Calculated properties

Within DD-PBE0 on HSE06 geometries, the V_O–Hf_Y center in C-type Y2O3 (charge 0, spin 1/2, on the Y site with 6 O at a mean 2.28 Å, about C1 symmetry, nucleus: Y with 5 O at 2.24 to 2.35 Å, with the most spin) (remark: hardly checked against measurements for such a metal; the orbital term is left out, and may be large; the isotropic part lacks core polarization) is found to have an isotropic ⁸⁹Y hyperfine coupling a of -25.6 MHz and an axial ⁸⁹Y hyperfine coupling b (A∥ = a + 2b) of -4.23 MHz.
A surface O atom (bonded to Si, and to Al of the adsorbate; 0.3 Å below the adsorbate-free surface's top heavy atom) beside the adsorbed product of the step O-AlMeCl* + O3 → O-AlCl(CH2-OOOH)* (earlier: AlMe2Cl monomer binds at O-H and loses Me as CH4) on α-cristobalite SiO2(101) surface with 4.9 single silanol groups per nm² (adsorbate coverage of 0.61 per nm²) was studied in r²SCAN ΔSCF on r²SCAN+rVV10 geometries (remark: its lab check passed, but had no case like this; the product may have lower forms), where its core-level O 1s binding energy (from the vacuum level of the adsorbate-free surface, calibrated to one measured line) equals 536.99 eV, its core-level O 1s binding-energy shift (relative to the substrate's own line) equals -0.98 eV, its initial-state part of the O 1s shift (relative to the substrate's own line) equals -0.85 eV and its final-state (screening) part of the O 1s shift (relative to the substrate's own line) equals -0.13 eV.
The point defect Ni_Hf in HfSiO4 (#141) (charge -1, spin 3/2, about Cs symmetry, nucleus: Si with 4 O at 1.62 Å, 2.82 Å from the atom with the most spin) was studied in r²SCAN on HSE06 geometries, where its net spin on the atom (in its Voronoi cell) equals -0.001 electrons.
Within LAK on r²SCAN geometries, an In atom (bonded to 6 O; 3.29 Å from the defect) at an O vacancy holding one H (charge +1; as H on metal; the missing O was bonded to 2 In and 2 Zn; nearest metals Zn at 1.9 Å, In at 2.0 Å, Zn at 2.3 Å, In at 2.4 Å and Zn at 3.3 Å) in amorphous In-Zn-O with In:Zn = 1:2 (remark: such values missed their lab check, which had only other elements; a learned potential made the glass) is found to have a quadrupole coupling C_Q of ¹¹⁵In of 140 MHz.
The V_F–O_F center in CaF2 (#225) (charge -1, C2v symmetry, local vibrational mode: the 3rd highest of 3) was studied in HSE06 at r²SCAN's lattice (remark: may lie within the host's longitudinal optical band), where its harmonic wavenumber equals 461 cm-1.
the gas-phase ligand exchange SiH2(OCH3)2 + AlH3 → SiH3OCH3 + AlH2(CH3O) was studied in transition-state theory with Eckart tunneling on ωB97M-V//ωB97X-D3(BJ) (remark: not checked against measurements; overstated, as the saddle lies below the reactants), where its log10 of the reaction probability per collision (100 °C, high-pressure limit) equals 0.0, its log10 of the reaction probability per collision (200 °C, high-pressure limit) equals -0.2, its log10 of the reaction probability per collision (300 °C, high-pressure limit) equals -0.7 and its log10 of the reaction probability per collision (400 °C, high-pressure limit) equals -1.2.
the protolytic elimination of CH4 from SiH2ClCH3 + H2 to form SiH3Cl in the gas phase was studied in ωB97X-D3(BJ), where its reaction entropy at 298 K and 1 bar equals 9.1 J/(mol K) and its zero-point contribution to the reaction enthalpy equals 14.5 kJ/mol.
an extra Rh atom in amorphous silicon oxycarbide with 9% C and no H (charge +1, mean over cells) was studied in DFT (r2SCAN) (remark: not checked against measurements; the glass is a bond-switching model; an electronic state is unsure), where its barrier to migrate 10 Å from its lowest site equals 1.96 eV.
Within DFT (r2SCAN), Si on In's site at the perfect screw dislocation in InP (F-43m) (Burgers vector 1/2⟨110⟩, line along ⟨110⟩, core structure: glide set, reconstructed with a double period, one defect per 16.7 Å of line) (remark: this method missed its lab check in Si) is found to have a binding energy to the dislocation (positive if they attract, Fermi level 0.25 eV above the valence band) of 0.21 eV and a binding energy to the dislocation (positive if they attract, Fermi level 0.93 eV above the valence band) of 0.24 eV.
the SiHI2–H bond-breaking step SiH2I2* → SiHI2* + H* on Si-terminated TaSi2(10-12) with 7.9 CH3 nm⁻² preadsorbed (1.53 nm² of surface per periodic cell) was studied in rev-vdW-DF2 (remark: the layer has a lower arrangement that the search missed; the surface itself rearranges; the saddle is mainly another motion than the bond's breaking), where its Si-H distance in the transition state (breaking bond) equals 1.59 Å, its magnitude of the transition state's imaginary frequency (rigid slab) equals 146 cm-1, its net Bader charge on the adsorbate in the transition state equals -0.18 e and its zero-point correction to the forward barrier equals -0.07 eV.
Within DFT (PBEsol), randomly placed Mg atoms on Si sites in NiSi (#62) (6% of Si sites, equivalent to 3.1 per 100 total lattice sites) is found to have a shortest distance from Mg to the nearest Mg of 2.83 Å, a shortest distance from Mg to the nearest Si of 2.63 Å, a shortest distance from Mg to the nearest Ni of 2.36 Å, a shortest distance from Si to the nearest Si of 2.53 Å, a shortest distance from Si to the nearest Ni of 2.19 Å and a shortest distance from Ni to the nearest Ni of 2.48 Å.
Within optB88-vdW//rev-vdW-DF2, SiH3SiH2 adsorbed on Ru/Si-terminated CsCl-type RuSi(110) precovered with 2.1 tmm per nm² (0.97 nm² cell, tmm: trimethylenemethane) (remark: the same calculation in rev-vdW-DF2 missed its lab check on clean surfaces; a bond is so stretched that an adsorbate may be little more than its pieces) is found to have a formation energy (against SiH4(g) and H2(g)) of -2.27 eV.
Within transition-state theory on HSE06-D3(BJ)//r²SCAN+rVV10, the reaction O-ZnEt* + H2O → O-Zn(OH)* + C2H6 (co-reactant's ligand exchange; following O-H* + ZnEt2 → O-ZnEt* + C2H6; the grafted Zn is bonded to one O and one OH of the surface) on rutile SnO2(110), hydroxylated with 4.7 terminal OH/nm² and 4.7 bridging OH/nm² (cell cross-section 1.29 nm² parallel to the surface) (remark: r2SCAN+rVV10 missed its lab check on barriers; a lower path may exist; sensitive to the slab's thickness) is found to have a log10 of the rate constant of crossing the barrier in s⁻¹ (from the adsorbed state, 300 °C) of 3.5 and a log10 of the rate constant of crossing the barrier in s⁻¹ (from the adsorbed state, 400 °C) of 4.9.
a free-standing (101) film of 8 cation layers cut from polar orthorhombic (Pca21) ZrO2 (polar axis c, 1×2 cell, with 3 × (F⁻ added on the positive face and O replaced by F on the negative face) per 74 Å² cell) was studied in r²SCAN on r²SCAN+rVV10 geometries (remark: not checked against measurements), where its vacuum level at the polarization's positive face minus that at its negative face equals 0.15 eV.
Within r²SCAN+rVV10, the reaction HF(g) → F(surface) + 1/2 H2(g) on F/Pd(111) with 7.6 F atoms nm⁻² adsorbed on the originally clean surface (simulation cell with a 0.79 nm² cross-section parallel to the surface) (remark: this method missed its lab check; a rebuilt layer, which a real surface needn't reach; its electronic state is in doubt; r2SCAN+rVV10's magnetism here may be an artefact) is found to have a mean reaction energy (from zero up to this coverage) of 0.43 eV.
Li on Zn's site next to N on Se's site in zinc-blende ZnSe (F-43m) (charge -1, C3v symmetry, atom: the defect's N, with 3 Zn as neighbours) was studied in DFT (r2SCAN) (remark: the cell may be too small), where its on-site force constant (stiffest axis, with all other atoms held) equals 13.1 eV/Å², its on-site force constant (middle axis, with all other atoms held) equals 13.1 eV/Å² and its on-site force constant (softest axis, with all other atoms held) equals 4.73 eV/Å².
Within rev-vdW-DF2, IrF6 adsorbed on Si-terminated IrSi(011) (axes b < a < c) precovered with 7.6 CH3 per nm² (1.57 nm² of surface per periodic cell) (remark: this method missed its lab check on clean surfaces; the layer rearranges into a higher form than its reference, and a lower one may exist) is found to have an adsorption energy (negative if bound) of -2.94 eV.
Within r²SCAN+rVV10, the reaction O-H* + As(NMe2)3 → O-As(NMe2)2* + HNMe2 (first ligand exchange) on hydroxylated α-Al2O3 (0001) with a bridging OH density of 15.3 nm⁻² (calculated in a cell of 1.37 square nanometers) is found to have a H-N distance at the transition state (a bond that the reaction forms) of 1.08 Å, a As-O distance at the transition state (a bond that the reaction forms) of 2.59 Å, a O-H distance at the transition state (a bond that the reaction breaks) of 1.64 Å and a As-N distance at the transition state (a bond that the reaction breaks) of 2.07 Å.
interstitial hydrogen near the interface of a HfO2 layer on In-terminated InP(001) (6.2 Å into the InP from interface 2, the lower cation-terminated (001) face of InP against HfO2, bonded to 1 P at charge +1, bonded to 1 In at charge -1) was studied in hybrid DFT (HSE06) (remark: one site in one model; this method missed its lab check), where its isotropic In-115 hyperfine coupling of the atom with the most spin (charge state 0) equals 3791.0 MHz.
The Ti_Mg–N_O center in rock-salt MgO (ground-state configuration in each charge state) was studied in DD-r²SCAN (remark: not checked against measurements), where its relaxation volume (charge -1, Fermi level at the valence band top) equals 8.5 Å³ and its relaxation volume (charge -1, Fermi level at the conduction band bottom) equals -1.9 Å³.
Within DD-r²SCAN, the Ti_Hf–In_Hf center in monoclinic HfO2 (ground-state configuration in each charge state) (remark: the pair may not be bound; the supercell may bias an open shell's anisotropy; not checked against measurements) is found to have a slope of the formation energy with tensile biaxial strain in the (001) plane (charge -2, Fermi level at the valence band top) of -56 meV/% and a slope of the formation energy with tensile strain under uniaxial stress along [100] (charge -2, Fermi level at the valence band top) of -95 meV/%.
Within r²SCAN on HSE06 geometries, the S_N–C_N center in c-BN (charge +1, spin 1/2, about Cs symmetry, nucleus: B with 3 N at 1.56 to 1.59 Å and 1 C at 1.57 Å, 1.57 Å from the atom with the most spin, mean of 2 alike) is found to have a quadrupole coupling eQVzz/h of ¹¹B of -1.39 MHz and a net spin on the atom (in its Voronoi cell) of -0.004 electrons.
Within r²SCAN+rVV10, CO on the bare GaSb(110) surface (coverage 0.63 × 10¹⁴ cm⁻², molecular state) is found to have a net Bader charge on the adsorbate of -0.11 e and a vacuum level shift on adsorption of -0.09 eV.
The point defect Pd_Si in beta-Si3N4 (#176) (charge -2, spin 1, about Cs symmetry, nucleus: Pd with 4 N at 2.03 to 2.06 Å, part of the defect and with the most spin) was studied in r²SCAN on HSE06 geometries, where its net spin on the atom (in its Voronoi cell) equals 1.193 electrons.
the deposition of WSi2(s) from WF6(g) and 5 SiH3N(CH3)2(g), releasing 5 HN(CH3)2(g), 3 SiF2(g) and 5 H2(g) was studied in CCSD(T) with measured sublimation enthalpies and rev-vdW-DF2's formation energy of the solid, where its reaction enthalpy at 298 K equals -1.27 eV.
Within DFT (r2SCAN), Ca-substituted Pbca Hf0.5Zr0.5O2 (antipolar orthorhombic), Ca/(all cations) = 6.25%, compensating O vacancy site fraction = 3.12% (film constrained in plane to the (001) net of the polar phase, biaxially strained by 0%, own lowest-energy orientation, alloy modeled by one Hf15Zr15Ca2O62 SQS) (remark: not checked against measurements) is found to have an energy relative to the polar Pca21 film of -13.4 meV per formula unit.
Within DFT (r2SCAN), an O vacancy near the interface of SiO2 on the polar faces of Al0.25Ga0.75N (1.1 Å into the amorphous SiO2 from interface 2, the N face, (000-1), of Al0.25Ga0.75N against SiO2, total charge 0, reaction: Si-Si + H2O → Si-OH + H-Si) (remark: one path at one site in one model; the bonds that change differ from those named; an end point may not be fully relaxed; the path dips below its end; not checked against measurements) is found to have an energy of the final state relative to the neutral site alone and H2O in the gas of -0.28 eV.
The Si_Hf–C_O center in HfZrO4 (#7) (polar orthorhombic phase, Hf and Zr in alternate (001) planes, charge -1, spin 1/2, on the O site with 2 Hf and 2 Zr at a mean 2.19 Å, about C1 symmetry, nucleus: Hf with 6 O at 2.04 to 2.36 Å and 1 C at 2.35 Å, 2.35 Å from the atom with the most spin) was studied in hybrid DFT (HSE06) (remark: this charge is never the stable one; the isotropic part lacks core polarization), where its isotropic ¹⁷⁷Hf hyperfine coupling a equals 68.0 MHz and its axial ¹⁷⁷Hf hyperfine coupling b (A∥ = a + 2b) equals 9.49 MHz.
A Si atom (bonded to 3 H and O) of gaseous silanol (SiH3(OH)) (isolated gas-phase molecule) was studied in all-electron r²SCAN ΔSCF on r²SCAN+rVV10 geometries, where its core-level Si 2p3/2 binding-energy shift (relative to Si bonded to 4 H in gaseous SiH4) equals 0.45 eV.
Within DFT (r2SCAN), an In vacancy near the interface of Al2O3 on In-terminated InP(001) (3.5 Å into the InP from interface 1, the upper cation-terminated (001) face of InP against Al2O3, at a site bonded to 4 P, Fermi level at the VBM of InP, against tetragonal In) (remark: one site in one model; the defect moves or rebonds away from this site; not checked against measurements) is found to have a formation energy (charge +1) of 1.52 eV and a formation energy (charge 0) of 2.59 eV.
Within r²SCAN+rVV10, perovskite AgTaO3 (stress-free, space group R-3c, pseudocubic axes a ≤ b ≤ c) (remark: this method missed its lab check; the soft mode is very sensitive to the pseudopotentials) is found to have a soft-mode share of the ionic permittivity along a of 0.26, a soft-mode share of the ionic permittivity along b of 0.26 and a soft-mode share of the ionic permittivity along c of 0.26.
Within PBEsol with a finer k-mesh on r²SCAN+rVV10 geometries, (0001)-oriented wurtzite Al0.67Sc0.33N between shorted (110)-oriented tungsten electrodes (8 cation planes thick, ordered alloy with zigzag chains of the rarer cation, bcc W strained to fit the film, abrupt single-domain model, with 1/3 N removed for each outermost cation at its top interface) (remark: not checked against measurements) is found to have an energy difference between the polarities (polarized up minus down) of 0.49 J/m².